Computed values

## rock-salt ScBi (Fm-3m)
r²SCAN results
phonon-limited resistivity at 300 K along the most conductive direction (r2SCAN): 19.57 uOhm cm